Simulation summary

DFT (PBE) run on monoclinic Ga5As3Sb2 (C2, No. 5) finished: formation energy = -0.26 eV per atom
DFT (PBE) run on Al2AsSb (P3m1) finished: lattice constant a = 4.214 Å, lattice constant c = 6.948 Å, density = 3.894 g/cm³, mean distance to the nearest neighbour = 2.543 Å, mean distance from As to its 4 nearest neighbours = 2.535 Å